DFT results

## Pt1 S10 Sn2 Zr2 (space group P-3m1)
PET-OMat-S+D3(BJ) (machine-learned potential) results
Hill-averaged shear modulus G_H: 27.21 GPa
Hill-averaged Young's modulus: 67.16 GPa
second-order elastic constant C11: 144.2 GPa
second-order elastic constant C12: 36.49 GPa
second-order elastic constant C13: 13.71 GPa
second-order elastic constant C33: 40.38 GPa

## C1 Hf1 Nb1 (space group Fmmm)
PET-OMat-S (machine-learned potential) results
Hill-averaged shear modulus G_H: 112.8 GPa
Hill-averaged Young's modulus: 288.1 GPa
ν_H: 0.277
longitudinal sound speed in the polycrystalline material: 5.700 km s⁻¹
polycrystalline transverse sound velocity: 3.167 km s⁻¹
Debye temperature from elastic constants: 436.3 K

## Al1 Cl6 Lu1 (space group C2)
MACE-MPA-0+D3(BJ) (machine-learned potential) results
Hill-averaged shear modulus G_H: 8.09 GPa
Hill-averaged Young's modulus: 20.54 GPa
ν_H: 0.270

## In2 Pb1 Rb2 Sn1 (space group P4mm)
PBEsol results
Hill-averaged shear modulus G_H: 9.23 GPa
Hill-averaged Young's modulus: 23.75 GPa
second-order elastic constant C11: 34.99 GPa
second-order elastic constant C12: 20.70 GPa
second-order elastic constant C13: 9.79 GPa
second-order elastic constant C33: 23.73 GPa

## Co2 La1 Lu1 Si2 (space group Imma)
PBEsol results
Hill-averaged shear modulus G_H: 34.70 GPa
Hill-averaged Young's modulus: 88.52 GPa
highest Γ-point phonon frequency of the simulation cell: 385.1 cm-1
ν_H: 0.276
longitudinal sound speed in the polycrystalline material: 3.826 km s⁻¹
polycrystalline transverse sound velocity: 2.130 km s⁻¹

## Hg1 Li1 Mg1 Sb1 (space group F-43m)
WC results
Hill-averaged shear modulus G_H: 23.58 GPa
Hill-averaged Young's modulus: 60.81 GPa
second-order elastic constant C11: 103.3 GPa
second-order elastic constant C12: 20.48 GPa
second-order elastic constant C44: 15.88 GPa

## As2 In3 P1 (space group I4/mmm)
MACE-MPA-0 (machine-learned potential) results
Hill-averaged shear modulus G_H: 28.89 GPa
Hill-averaged Young's modulus: 75.88 GPa
second-order elastic constant C11: 107.4 GPa
second-order elastic constant C12: 62.84 GPa
second-order elastic constant C13: 37.24 GPa
second-order elastic constant C33: 121.4 GPa

## SrMgAu5 (space group I-4m2)
PET-MAD-S 1.6 (machine-learned potential) results
Hill-averaged shear modulus G_H: 26.18 GPa
Hill-averaged Young's modulus: 71.29 GPa
second-order elastic constant C11: 121.8 GPa
second-order elastic constant C12: 80.86 GPa
second-order elastic constant C13: 53.42 GPa
second-order elastic constant C33: 153.7 GPa

## Lu1 O6 Sb1 Sr2 (space group C2/m)
SevenNet-0 (machine-learned potential) results
Hill-averaged shear modulus G_H: 69.43 GPa
Hill-averaged Young's modulus: 178.5 GPa
ν_H: 0.285
longitudinal sound speed in the polycrystalline material: 5.867 km s⁻¹
polycrystalline transverse sound velocity: 3.217 km s⁻¹
Debye temperature from elastic constants: 442.4 K

## Hf1 O8 Si1 Sn2 (space group Cmm2)
PET-OMAD-S (machine-learned potential) results
Hill-averaged shear modulus G_H: 106.3 GPa
Hill-averaged Young's modulus: 273.6 GPa
ν_H: 0.287
longitudinal sound speed in the polycrystalline material: 7.057 km s⁻¹
polycrystalline transverse sound velocity: 3.854 km s⁻¹
Debye temperature from elastic constants: 574.3 K

## B1 Ga1 Li2 S4 (space group I-4)
PET-OMat-S (machine-learned potential) results
Hill-averaged shear modulus G_H: 27.69 GPa
Hill-averaged Young's modulus: 70.78 GPa
second-order elastic constant C11: 86.72 GPa
second-order elastic constant C12: 27.65 GPa
second-order elastic constant C13: 45.15 GPa
second-order elastic constant C33: 68.72 GPa

## Cu1 In2 P1 Se2 (space group I-4m2)
PBEsol results
Hill-averaged shear modulus G_H: 25.35 GPa
Hill-averaged Young's modulus: 67.20 GPa
second-order elastic constant C11: 106.4 GPa
second-order elastic constant C12: 33.60 GPa
second-order elastic constant C13: 53.43 GPa
second-order elastic constant C33: 83.72 GPa

## Cd1 Cu1 In1 S3 (space group Cm)
r2SCAN results
Hill-averaged shear modulus G_H: 22.35 GPa
Hill-averaged Young's modulus: 60.40 GPa
ν_H: 0.351
longitudinal sound speed in the polycrystalline material: 4.534 km s⁻¹
polycrystalline transverse sound velocity: 2.170 km s⁻¹

## Al1 Mo2 (space group Fmmm)
PET-MAD-S 1.6 (machine-learned potential) results
Hill-averaged shear modulus G_H: 70.67 GPa
Hill-averaged Young's modulus: 188.0 GPa
ν_H: 0.330
longitudinal sound speed in the polycrystalline material: 5.933 km s⁻¹
polycrystalline transverse sound velocity: 2.986 km s⁻¹
Debye temperature from elastic constants: 401.7 K

## C1 Hf2 N3 Ti4 (space group C2)
PET-OMat-S (machine-learned potential) results
Hill-averaged shear modulus G_H: 115.2 GPa
Hill-averaged Young's modulus: 287.7 GPa
highest Γ-point phonon frequency of the simulation cell: 642.7 cm-1
energy relative to the composition-weighted average of HfTi₂N₂ and HfTi₂C₂ in their Immm forms: -21.96 meV atom⁻¹
ν_H: 0.249
longitudinal sound speed in the polycrystalline material: 6.602 km s⁻¹

## C1 In1 Ta1 Ti1 (space group P6₃mc)
PET-OMat-S (machine-learned potential) results
Hill-averaged shear modulus G_H: 93.94 GPa
Hill-averaged Young's modulus: 230.6 GPa
second-order elastic constant C11: 264.5 GPa
second-order elastic constant C12: 73.73 GPa
second-order elastic constant C13: 84.08 GPa
second-order elastic constant C33: 256.0 GPa

## Hg2 S5 Se1 Zn4 (space group R3m)
PET-OMat-S (machine-learned potential) results
Hill-averaged shear modulus G_H: 24.82 GPa
Hill-averaged Young's modulus: 65.25 GPa
second-order elastic constant C11: 89.48 GPa
second-order elastic constant C12: 43.30 GPa
second-order elastic constant C13: 37.25 GPa
second-order elastic constant C33: 115.1 GPa

## Ag1 B1 Hg2 Se4 (space group I-4)
LDA results
Hill-averaged shear modulus G_H: 19.41 GPa
Hill-averaged Young's modulus: 53.30 GPa
second-order elastic constant C11: 87.46 GPa
second-order elastic constant C12: 61.27 GPa
second-order elastic constant C13: 61.46 GPa
second-order elastic constant C33: 85.34 GPa

## Ti4MoWAl6 (space group C2/m)
PET-OMAD-S (machine-learned potential) results
Hill-averaged shear modulus G_H: 70.15 GPa
Hill-averaged Young's modulus: 178.6 GPa
highest Γ-point phonon frequency of the simulation cell: 351.3 cm-1
energy relative to the composition-weighted average of Ti₂MoAl₃ and Ti₂WAl₃ in their Cmmm forms: 0.208 meV atom⁻¹
ν_H: 0.273
longitudinal sound speed in the polycrystalline material: 6.277 km s⁻¹

## Al2 Cu2 S2 Se1 Te1 (space group P1)
PET-MAD-S 1.6 (machine-learned potential) results
Hill-averaged shear modulus G_H: 30.15 GPa
Hill-averaged Young's modulus: 78.88 GPa
highest Γ-point phonon frequency of the simulation cell: 413.7 cm-1
energy relative to the composition-weighted average of Cu₂Al₂SeS₃ and Cu₂Al₂Te₃Se in their C2 forms: 23.92 meV atom⁻¹
ν_H: 0.308
longitudinal sound speed in the polycrystalline material: 4.952 km s⁻¹

## Ca1 Mg5 N4 (space group C2)
PBEsol results
Hill-averaged shear modulus G_H: 63.61 GPa
Hill-averaged Young's modulus: 159.0 GPa
highest Γ-point phonon frequency of the simulation cell: 563.9 cm-1
energy relative to the composition-weighted average of Ca₃N₂ and Mg₃N₂ in their R-3c forms: 21.15 meV atom⁻¹
ν_H: 0.250
longitudinal sound speed in the polycrystalline material: 8.250 km s⁻¹

## Cd1 Cu1 Sb2 (space group Amm2)
PET-OMat-S (machine-learned potential) results
Hill-averaged shear modulus G_H: 13.20 GPa
Hill-averaged Young's modulus: 35.75 GPa
ν_H: 0.354
longitudinal sound speed in the polycrystalline material: 2.958 km s⁻¹
polycrystalline transverse sound velocity: 1.405 km s⁻¹
Debye temperature from elastic constants: 158.8 K

## BaSr3Ca2O6 (space group C2/m)
SevenNet-l3i5+D3(BJ) (machine-learned potential) results
Hill-averaged shear modulus G_H: 54.76 GPa
Hill-averaged Young's modulus: 135.8 GPa
highest Γ-point phonon frequency of the simulation cell: 409.8 cm-1
ν_H: 0.240
longitudinal sound speed in the polycrystalline material: 5.810 km s⁻¹
polycrystalline transverse sound velocity: 3.400 km s⁻¹

## La1 O4 V1 (space group I4₁/a), initial space group C2/c
PET-OMAD-S (machine-learned potential) results
Hill-averaged shear modulus G_H: 29.56 GPa
Hill-averaged Young's modulus: 82.06 GPa
total energy with respect to the I41/amd structure: 46.42 meV atom⁻¹
ν_H: 0.388
longitudinal sound speed in the polycrystalline material: 5.580 km s⁻¹
polycrystalline transverse sound velocity: 2.388 km s⁻¹

## Al4 In1 N1 P4 (space group R3m)
PET-MAD-S 1.6+D3(BJ) (machine-learned potential) results
Hill-averaged shear modulus G_H: 38.11 GPa
Hill-averaged Young's modulus: 100.3 GPa
second-order elastic constant C11: 132.8 GPa
second-order elastic constant C12: 76.64 GPa
second-order elastic constant C13: 50.03 GPa
second-order elastic constant C33: 202.7 GPa

## Ge2 Hf2 Ni1 Pt1 (space group P-4m2)
PBEsol results
Hill-averaged shear modulus G_H: 75.46 GPa
Hill-averaged Young's modulus: 195.5 GPa
second-order elastic constant C11: 262.4 GPa
second-order elastic constant C12: 88.80 GPa
second-order elastic constant C13: 122.0 GPa

## Fe3PtPd2 (space group Cmmm)
MACE-MPA-0 (machine-learned potential) results
Hill-averaged shear modulus G_H: 77.46 GPa
Hill-averaged Young's modulus: 203.2 GPa
ν_H: 0.312
longitudinal sound speed in the polycrystalline material: 4.999 km s⁻¹
polycrystalline transverse sound velocity: 2.615 km s⁻¹
Debye temperature from elastic constants: 360.8 K

## N5 Sc3 Y2 (space group C2/m)
PET-MAD-S 1.6 (machine-learned potential) results
Hill-averaged shear modulus G_H: 138.5 GPa
Hill-averaged Young's modulus: 323.7 GPa
ν_H: 0.168
longitudinal sound speed in the polycrystalline material: 8.334 km s⁻¹
polycrystalline transverse sound velocity: 5.264 km s⁻¹
Debye temperature from elastic constants: 738.9 K

## As1 Ba1 Ge1 Zn2 (space group I4mm)
SevenNet-0 (machine-learned potential) results
Hill-averaged shear modulus G_H: 11.85 GPa
Hill-averaged Young's modulus: 32.90 GPa
second-order elastic constant C11: 68.31 GPa
second-order elastic constant C12: 29.41 GPa
second-order elastic constant C13: 44.15 GPa
second-order elastic constant C33: 73.42 GPa

## Ca2Si3O8 (space group C2/m)
SevenNet-0 (machine-learned potential) results
Hill-averaged shear modulus G_H: 58.91 GPa
Hill-averaged Young's modulus: 154.5 GPa
ν_H: 0.311
longitudinal sound speed in the polycrystalline material: 7.855 km s⁻¹
polycrystalline transverse sound velocity: 4.111 km s⁻¹
Debye temperature from elastic constants: 621.0 K

## O4 Pt1 Te1 (space group I-4)
PBEsol results
Hill-averaged shear modulus G_H: 15.08 GPa
Hill-averaged Young's modulus: 39.66 GPa
second-order elastic constant C11: 114.6 GPa
second-order elastic constant C12: 7.85 GPa
second-order elastic constant C13: 31.85 GPa
second-order elastic constant C33: 27.61 GPa

## PrNiB2 (space group Amm2)
MACE-MPA-0 (machine-learned potential) results
remark: not the ground state; doubtful: it relaxed to a cell whose proportions differ from the given one's by over 8%
Hill-averaged shear modulus G_H: 60.00 GPa
Hill-averaged Young's modulus: 154.4 GPa
ν_H: 0.286
longitudinal sound speed in the polycrystalline material: 5.681 km s⁻¹
polycrystalline transverse sound velocity: 3.109 km s⁻¹
Debye temperature from elastic constants: 420.4 K